First-principles data

ordered Au2MgSi0.5Ge0.5S3Se (Cm, #8) was studied in WC, where its directionally averaged hole effective mass (harmonic mean) equals 0.481 m_0.

A (10-10)-oriented film of NaSrBi (approximately 7 Å thick, indexed in the ordered unit cell, with Ca on the outermost Sr sites) was studied in r2SCAN, where its calculated smallest direct gap equals 0.611 eV.

Within r2SCAN+rVV10, a (100) slab of Ag2HgSI2 (Cmc2_1, #36) (thickness t = 13.6 Å) is found to have a specific surface energy of 0.27 J m-2.

Within PBEsol+D3(BJ), the (001) surface of rock-salt GaP (Fm-3m) (7.6 Å film) is found to have a mean density of states in a window of roughly ±0.2 eV centred on E_F of 0.551 states/eV per atom.

Within MACE-MPA-0 (machine-learned potential), the neutral V_Sb defect in Ba3InSb2O9 (P-3m1, #164) (vs. pure elements, 45 atoms/cell) is found to have an E_form of 4.82 eV.

1T-NbSe2 (P-3m1, #164) was studied in PBEsol+DMFT, where its max. long-lived d moment (PM state) equals 0.153 μB, its highest instantaneous on-site magnetic moment of the d electrons equals 1.707 μB and its mass enhancement m*/m equals 1.123.

The (010) surface of FeSbSe (P21/c) (6.0 Å film) was studied in HISS, where its IP equals 5.08 eV.

Mg3La2YAg3 (Amm2, #38) was studied in HSE12 (remark: doubtful: it includes the strain energy of another functional's geometry), where its ΔH_mix relative to MgLaAg (P-62m) and MgYAg (P-62m) equals 3.519 meV per atom.

A 2D sheet of ordered Hf0.6Zr0.4S0.4Se1.6 (Cm, #8) (2-layer) was studied in HSE06+D3(BJ), where its IP equals 6.22 eV.

Within MACE-MPA-0 (machine-learned potential), Zr2GeSiO8 (C2) is found to have a volume of 24.8 Å³ per atom.

Within r2SCAN, ordered Rb0.5K0.5AgTe (P-3m1, #164) is found to have a formation enthalpy of -0.77 eV/atom.

Within r2SCAN+SOC, TiMo2 (I4/mmm, #139) is found to have a mean density of states in a window of roughly ±0.2 eV centred on E_F of 0.787 states/eV per atom and an average Fermi velocity of 4.818 10⁵ m/s.